F monomer on Rh(111); PBEsol; distance to the nearest Rh atom (at the easiest hop's saddle) 2.18 Å; height above the clean surface's outermost atom (at the easiest hop's saddle) 1.66 Å; Bader charge (at the easiest hop's saddle) -0.60 e; magnitude of its Hirshfeld spin moment (at the easiest hop's saddle) 0.00 μB